Q: What does optB88-vdW//rev-vdW-DF2 give for RhCl(CO)2* dissociation into RhCl(CO)* and CO* on Al-precovered Rh(111) (11.9 Al/nm²) (1.01 nm² cell) (remark: the same calculation in rev-vdW-DF2 missed its lab check on clean surfaces' barriers; the search may have missed a lower arrangement of the layer)?
A: The transition-state energy relative to the gas-phase reactant is -3.55 eV and the ETS(covered) − ETS(clean), both relative to the gas phase is -0.29 eV.

Task: estimate the DFT-r2SCAN result for an O atom (bonded to 3 Ga; 3.14 Å from the defect) at interstitial H (charge -1; as H on metal; nearest metals Ga at 1.6 Å, Ga at 2.3 Å, Ga at 2.4 Å, Ga at 2.8 Å and Ga at 3.0 Å) in amorphous In-Ga oxide (In:Ga = 1:5) (remark: such values missed their lab check; a learned potential made the glass; usually not the lowest form at this charge).
Answer: electric quadrupole coupling constant C_Q of the O-17 nucleus 4.63 MHz and quadrupole asymmetry parameter η 0.17

Task: estimate the DFT-HSE06 result for interstitial O near the interface of amorphous HfO2 on amorphous In2O3 (2.9 Å into the amorphous In2O3 from interface 2, bonded to 1 Hf + 2 In at charge +1, bonded to 4 In at charge -2) (remark: one site in one model; one charge is only metastable; the glass itself may hold the carrier; the defect moves or rebonds away from this site; not converged with the cell's size; this method missed its lab check).
Answer: ε(0/-2) − E_VBM, a-In2O3 2.08 eV, thermodynamic transition level (0/-2), energy below the conduction band minimum of amorphous In2O3 -0.04 eV, ε(0/-2) − E_VBM, a-HfO2 2.10 eV and thermodynamic transition level (0/-2), energy below the conduction band minimum of amorphous HfO2 3.46 eV

Q: What does DFT-HSE06 give for Nb on Zr's site in monoclinic ZrO2 [P21/c] (charge -1, spin 1, about C1 symmetry, nucleus: Zr with 7 O at 2.07 to 2.26 Å, 3.43 Å from the atom with the most spin) (remark: hardly checked against measurements for such a metal; the isotropic part is numerically unsure by about 3 MHz; the isotropic part lacks core polarization)?
A: The ⁹¹Zr Fermi contact term A_iso is -3.53 MHz.